DFT results

DFT (PBEsol) predicts that tetragonal BaSnO2S (P4/mmm) (P = 3 GPa) (remark: doubtful) has a near-Fermi-level density of states (DOS, window half-width ≈ 0.2 eV) of 0.085 states/eV per atom.